Calculated properties

According to HSE06-D3//r2SCAN+rVV10, SOCl₂ on α-cristobalite SiO₂(101) with 2.4 trimethylsiloxy and 2.4 OH groups per nm² (associative (non-dissociative) adsorption at 0.61 nm⁻²) (remark: not checked against measurements; distant slab atoms move, so it may depend on the cell's size; one of several forms of this termination; at best metastable, as a reacted form is lower in r2SCAN+rVV10) has an adsorbate binding energy Eb (more negative = stronger binding) of -0.56 eV.
At the CCSD(T)-corrected RPA+rSE//r2SCAN+rVV10 level, PH3 adsorbed on bare Si(100), with buckled dimers (p(2×2)) (coverage 0.85 per nm², intact) (remark: not checked against measurements) shows an adsorbate binding energy Eb (more negative = stronger binding) of -1.24 eV.
According to r2SCAN+rVV10, Me2AlCl on bare IrO₂(110) (associative (non-dissociative) adsorption at 0.83 nm⁻²) (remark: this method missed its lab check; the thin slab distorts; counts from the monomer, though the vapour can be largely dimers; at best metastable, as a reacted form is lower in r2SCAN+rVV10) has an adsorbate binding energy Eb (more negative = stronger binding) of -3.47 eV.
According to RPA@PBEsol//r2SCAN+rVV10, EtOH adsorbed on bare Ge(100), with buckled dimers (p(2×2)) (associative (non-dissociative) adsorption at 0.78 nm⁻²) (remark: this method missed its lab check) has an adsorbate binding energy Eb (more negative = stronger binding) of -0.79 eV.
At the HSE06-D3//r2SCAN+rVV10 level, dicobalt hexacarbonyl tert-butylacetylene adsorbed on hydroxylated monoclinic HfO2(-111), with 2.3 terminal OH and 2.3 bridging OH per nm² (associative (non-dissociative) adsorption at 0.76 nm⁻²) (remark: not checked against measurements) shows an adsorbate binding energy Eb (more negative = stronger binding) of -1.22 eV.
At the HSE06-D3//r2SCAN+rVV10 level, SiH2(NEt2)2 adsorbed on hydroxylated hexagonal La2O3(0001), with 10.0 OH per nm² (coverage 0.83 per nm², intact) (remark: not checked against measurements; one of several forms of this termination; the surface is metastable, as it has a lower form; a bond of the surface opens) shows an adsorbate binding energy Eb (more negative = stronger binding) of -1.71 eV.
According to ωB97M-V//r2SCAN+rVV10, Hf(NEtMe)4 adsorbed on bare monoclinic ZrO2(-111) (associative (non-dissociative) adsorption at 0.75 nm⁻²) (remark: not checked against measurements) has an adsorbate binding energy Eb (more negative = stronger binding) of -4.03 eV.
At the RPBE//rev-vdW-DF2 level, an additional CO on Ir(111) already covered with 3.9 CO/nm² (in-plane cell area 1.03 nm²) (remark: the same calculation in rev-vdW-DF2 missed its lab check on clean surfaces) shows an adsorption energy ΔE_ads (exothermic negative) of -1.42 eV and a change in adsorption energy relative to the clean surface (positive = weaker binding) of 0.38 eV.
At the rev-vdW-DF2//r2SCAN+rVV10 level, NH₃ on GaN(0001) terminated by a 3:1 mix of OH and H₂O on the top Ga atoms (associative (non-dissociative) adsorption at 0.95 nm⁻²) (remark: not checked against measurements; the slab has an unscreened polarization field; the surface is metastable, as it has a lower form; at best metastable, as a reacted form is lower in r2SCAN+rVV10) shows an adsorbate binding energy Eb (more negative = stronger binding) of -0.60 eV.
At the optB88-vdW//rev-vdW-DF2 level, Mo/N-terminated β-Mo₂N(001) with adsorbed MoOCl₃ (remark: the same calculation in rev-vdW-DF2 missed its lab check) shows an adsorption energy ΔE_ads (exothermic negative) of -5.65 eV and an energy of formation from Mo(s), HCl(g), H₂O(g) and H₂(g) of -6.41 eV.
At the RPBE//rev-vdW-DF2 level, AlH2(iPr-amd) adsorbed on Cu(111) (iPr-amd: N,N'-diisopropylacetamidinate) (remark: the same calculation in rev-vdW-DF2 missed its lab check; some starts fell apart, so it may be short-lived) shows an adsorption energy ΔE_ads (exothermic negative) of -0.49 eV and an energy of formation from Al(s), CH₄(g), NH₃(g) and H₂(g) of 7.45 eV.
At the ωB97M-V//r2SCAN+rVV10 level, CF₂ on rutile TiO₂(110) with a fluorinated surface of 5.2 terminal and 5.2 bridging F per nm² (associative (non-dissociative) adsorption at 0.87 nm⁻²) (remark: not checked against measurements; depends on the slab's thickness; the surface is metastable, as it has a lower form; at best metastable, as a reacted form is lower in r2SCAN+rVV10) shows an adsorbate binding energy Eb (more negative = stronger binding) of -0.09 eV.
At the ωB97M-V//r2SCAN+rVV10 level, GaMe3 adsorbed on fluorinated bixbyite In2O3(111), with 10.1 F per nm² (coverage 0.56 per nm², intact) (remark: not checked against measurements; one of several forms of this termination; at best metastable, as a reacted form is lower in r2SCAN+rVV10; a bond of the surface opens) shows an adsorbate binding energy Eb (more negative = stronger binding) of -1.04 eV.
According to rev-vdW-DF2, PH₃ adsorbed on the Al/Rh termination of RhAl(110) (remark: this method missed its lab check) has an adsorption energy ΔE_ads (exothermic negative) of -1.59 eV.
At the rev-vdW-DF2 level, MoO₂(ads) on Si-precovered Mo(110) with an Si areal density of 16.9 × 10^14 cm⁻² (in-plane cell area 1.12 nm²) (remark: this method missed its lab check on clean surfaces) shows an adsorption energy ΔE_ads (exothermic negative) of -4.83 eV.
At the RPBE-D3//r2SCAN+rVV10 level, C₂H₆ adsorbed on freestanding graphene (associative (non-dissociative) adsorption at 0.77 nm⁻²) shows an adsorbate binding energy Eb (more negative = stronger binding) of -0.22 eV.
At the RPBE//rev-vdW-DF2 level, ZrI4 adsorbed on Si-terminated ZrSi2(021) (axes c < a < b) (remark: the same calculation in rev-vdW-DF2 missed its lab check; some starts fell apart, so it may be short-lived) shows an adsorption energy ΔE_ads (exothermic negative) of -0.61 eV and an energy of formation from Zr(s), HI(g) and H₂(g) of -5.68 eV.
According to HSE06-D3//r2SCAN+rVV10, ZrCp(NMe2)3 adsorbed on amorphous Al2O3 with 7.2 OH per nm² (associative (non-dissociative) adsorption at 0.45 nm⁻²) (remark: not checked against measurements; one small patch, and a learned potential made the glass; the surface is metastable, as it has a lower form; at best metastable, as a reacted form is lower in r2SCAN+rVV10; a bond of the surface opens) has an adsorbate binding energy Eb (more negative = stronger binding) of -1.61 eV.
According to r2SCAN+rVV10, Al(CH3)3 on a clean TiN(100) slab (associative (non-dissociative) adsorption at 0.86 nm⁻²) (remark: this method missed its lab check; counts from the monomer, though the vapour can be largely dimers) has an adsorbate binding energy Eb (more negative = stronger binding) of -2.15 eV.
At the vdW-DF2 level, trisilylamine adsorbed on Ru(0001), with a quarter layer of O in hcp hollows (2×2) (associative (non-dissociative) adsorption at 0.99 nm⁻²) (remark: not checked against measurements; at best metastable, as a reacted form is lower in r2SCAN+rVV10) shows an adsorbate binding energy Eb (more negative = stronger binding) of -0.90 eV.
At the r2SCAN+rVV10 level, CO₂ on AlN(0001) terminated by a 3:1 mix of NH₂ and NH₃ on the top Al atoms (associative (non-dissociative) adsorption at 1.00 nm⁻²) (remark: not checked against measurements; the slab has an unscreened polarization field; at best metastable, as a reacted form is lower in r2SCAN+rVV10) shows an adsorbate binding energy Eb (more negative = stronger binding) of -0.25 eV.
According to rev-vdW-DF2, CpH adsorbed on Sc/Si-terminated ScSi(010) (axes c < a < b) (remark: this method missed its lab check) has an adsorption energy ΔE_ads (exothermic negative) of -1.43 eV and a formation energy w.r.t. CH₄(g) + H₂(g) of 4.57 eV.
At the rev-vdW-DF2 level, adsorbed ZrCl₄ on clean Pnma NiSi(010), with b the shortest cell edge (associative (non-dissociative) adsorption at 0.89 nm⁻²) (remark: not checked against measurements; may include a relaxation of the slab itself; the thin slab distorts; the surface is metastable, as it has a lower form; a bond of the surface opens) shows an adsorbate binding energy Eb (more negative = stronger binding) of -1.96 eV.
At the rev-vdW-DF2//r2SCAN+rVV10 level, MeSO3H adsorbed on β-Si3N4(0001) with 6.0 NH2 and 6.0 NH per nm² (associative (non-dissociative) adsorption at 0.67 nm⁻²) (remark: not checked against measurements; at best metastable, as a reacted form is lower in r2SCAN+rVV10) shows an adsorbate binding energy Eb (more negative = stronger binding) of -0.45 eV.